Simulation summary

We ran DFT-r2SCAN on Mg7GaV8O16 [P-1] and found that its largest atomic magnetic moment is 2.07 Bohr magnetons, its magnetisation μ_0M is 0.00 T, its Fermi-level spin polarization magnitude is 0.00 % and its energy of the lowest non-ferromagnetic order relative to the ferromagnetic state is -246 meV per magnetic atom.